DFT results

gaseous Co(O2CH), name: (formato)cobalt
functional: ωB97M-V without VV10//ωB97X-D3(BJ)
remark: not checked against measurements
mean static electronic polarisability: 6.95 Å^3

gaseous GaH2(SiMe3), name: dihydrido(trimethylsilyl)gallium
functional: ωB97M-V without VV10//ωB97X-D3(BJ)
remark: not checked against measurements
mean static electronic polarisability: 15.0 Å^3

gaseous InCl(OMe), name: chloro(methoxo)indium
functional: ωB97M-V without VV10//ωB97X-D3(BJ)
remark: not checked against measurements
mean static electronic polarisability: 11.5 Å^3

gaseous AlF3, name: aluminium trifluoride
functional: ωB97M-V without VV10//ωB97X-D3(BJ)
remark: not checked against measurements
mean static electronic polarisability: 3.11 Å^3